According to RPBE on r²SCAN+rVV10 geometries, a wurtzite Al0.67Sc0.33N(0001) film sandwiched between Ti-terminated TiN(111) electrodes under short-circuit conditions (8 cation planes thick, ordered alloy with zigzag chains of the rarer cation, rock-salt TiN strained to fit the film, abrupt single-domain model, polarized from bottom to top, with one added N atom in the layer of cation plane 2 from the bottom, one per 55 Å², neutral cell) (remark: not checked against measurements; the electrode is strained by up to 5.6%) has a defect formation energy of the additional N, from N2 at 0 K, without corrections of 2.34 eV.